compound	symmetry	case	functional	remark	result
hydroxylated monoclinic HfO2(001), with 7.6 bridging OH per nm²	-	band of the bend of OH bonded to two Hf (mixed with the skeletal bend at OH bonded to two Hf; antisymmetric Hf-O stretch of OH bonded to two Hf; the 5th highest in wavenumber of 5 such; one mode per cell) at the reacting site after the step O-H* + HfCl4 → O-HfCl3* + HCl, 1.1 nm² cell	r²SCAN+rVV10	the product may have lower forms; less sure, as it couples to atoms that were held	fraction of the band's vibrational character from the assigned motion 24 %
OH-terminated amorphous SiO2 (4.1 OH nm⁻²)	-	band of the torsion of OH bonded to Si (one mode per cell) at the reacting site after the step O-H* + Si(nPr)(OMe)3 → O-Si(nPr)(OMe)2* + MeOH, simulation cell of 1.5 nm²	PBEsol	not checked against measurements; one small patch, and a learned potential made the glass; the product may have lower forms; less sure, as it couples to atoms that were held; rough, from few k-points	absolute IR intensity A per cell (E ∥ surface, both directions summed) 170 km/mol
monoclinic GaInO4Zn	P2/m	Cr substituting for Ga, Ga and Zn ordered in rows, charge +2, spin 1/2, about Cs symmetry, nucleus: Zn with 4 O at 1.95 to 2.02 Å, 3.31 Å from the atom with the most spin, mean of 2 alike	r²SCAN on HSE06 geometries	the isotropic part lacks core polarization	⁶⁷Zn Fermi contact parameter a 4.13 MHz; ⁶⁷Zn dipolar hyperfine coupling T (A∥ = a_iso + 2T) 0.23 MHz
reaction Ru(MeCp)2* → Ru(cyclo[C(CH2)CHCHCHCH])(MeCp)* + H* on Ru(0001)	-	-	r²SCAN+rVV10//rev-vdW-DF2	this method puts whole depositions too far uphill	reaction energy with each species adsorbed separately -2.13 eV
a single Ir adatom at a close-packed step of Mo(110)	-	-	RPBE	the same calculation in r2SCAN+rVV10 missed its lab check on barriers	activation energy for adatom hopping on the upper terrace 0.791 eV; activation energy for adatom hopping along the foot of the step 0.595 eV; step-down diffusion barrier via the hopping mechanism, relative to the upper-edge site 1.006 eV; additional step-edge barrier for hopping down, taken as descent saddle energy minus terrace saddle energy 0.459 eV; activation energy for step descent via the exchange mechanism, starting at the upper edge 0.876 eV; Ehrlich–Schwöbel barrier via atomic exchange (saddle-point energy at the step minus that on the terrace) 0.329 eV
aqueous SiF3-OSiF3 + HF + H3O⁺ reaction (Si–O cleavage, SiO2 cluster model)	-	reactants plus 3 explicit H2O, preformed etchant complex conc. 1 M, associative mechanism	PBE0-D3(BJ)/SMD//B3LYP-D4	this method missed its lab check; the change with temperature is unreliable; rough, as its top isn't a saddle	log10 of the Eyring rate constant per bond (s⁻¹) at 80 °C and 1 M preassociated etchant 4.2
(2×1) reconstruction of clean Si(001)	-	band of the twist of SiH2 bonded to Cl and Si (one mode per cell) at the reacting site after the step SiH3Cl(g) → SiH2Cl* + H* (at the two atoms of one dimer (bare Si and bare Si)), simulation cell of 2.4 nm²	r²SCAN+rVV10	not checked against measurements; this method's intensities are noisy on Si and Ge, and weak ones by twofold or more; the product may have lower forms	absolute IR intensity A per cell (E-field perpendicular to the surface) 0.0 km/mol
amorphous 3:1:1 indium-gallium-zinc oxide	-	In atom (bonded to 5 O; 2.99 Å from the defect) at interstitial H (charge -1; as a hydroxyl; nearest metals Ga at 2.5 Å, In at 2.7 Å, In at 3.0 Å, In at 3.0 Å and In at 3.3 Å)	HSE06 on r²SCAN geometries	such values missed their lab check, which had only other elements; a learned potential made the glass; it may ionize in a larger cell; metals trap two of the electrons, and in HSE06 such forms are almost never as stable as charge +1; includes a lasting rearrangement of the glass	¹¹⁵In NQCC (C_Q) 201 MHz